Formula  Case  Functional  Remark  Result
clean Co(0001)  surface Co atom (bonded to 9 Co, and to Cl and Ta of the adsorbate; 0.1 Å above the adsorbate-free surface's top heavy atom; one of 2 alike) beside intact adsorbed TaCl5, coverage 1.19 × 10¹⁴ cm⁻²  RPBE ΔSCF on r²SCAN+rVV10 geometries  its lab check passed, but had no case like this; about the mean of a spin-split line  Co 2p3/2 relative binding energy (substrate line set to zero) -0.13 eV
(2×2)-O_fcc/Ir(111) at θ_O = 0.25  Co atom (bonded to 3 C and N, and to 2 Ir of the surface) of intact adsorbed Co(CO)3(NO), coverage 0.98 × 10¹⁴ cm⁻²  r²SCAN ΔSCF on r²SCAN+rVV10 geometries  not checked against measurements; partly dissociated, with a bond stretched by over 18%; at best metastable, as a reacted form is lower; less sure for a transition metal in a compound  ΔBE(Co 2p3/2) vs. Co bonded to N and 3 C in Co(CO)3(NO)(g) (adsorbate-free surface work function added) -2.59 eV; initial-state part of the Co 2p3/2 shift (relative to Co bonded to N and 3 C in gaseous Co(CO)3(NO), after adding the adsorbate-free surface's work function) 0.35 eV; final-state (screening) part of the Co 2p3/2 shift (relative to Co bonded to N and 3 C in gaseous Co(CO)3(NO), after adding the adsorbate-free surface's work function) -2.94 eV
pristine (-111) facet of m-HfO2  Co atom (in C11H10Co2O5; bonded to 5 C and Co) of the adsorbed product of the step CCTBA → CO* + C11H10Co2O5* (CCTBA dissociates at its Co-C bond), coverage 0.76 × 10¹⁴ cm⁻²  PBEsol ΔSCF on r²SCAN+rVV10 geometries  not checked against measurements; the product may have lower forms; less sure for a transition metal in a compound  core-level Co 2p3/2 binding-energy shift (relative to Co bonded to 5 C and Co in gaseous CCTBA) -0.70 eV
bare CoSi2(111), ending in a Si-Co-Si trilayer  surface Co atom (bonded to 7 Si, and to Ga of the adsorbate; 0.5 Å below the adsorbate-free surface's top heavy atom) beside intact adsorbed GaCl3, coverage 0.91 per nm²  RPBE ΔSCF on r²SCAN+rVV10 geometries  its lab check passed, but had no case like this; partly dissociated, with a bond stretched by over 18%; at best metastable, as a reacted form is lower  Co 2p3/2 relative binding energy (substrate line set to zero) 0.09 eV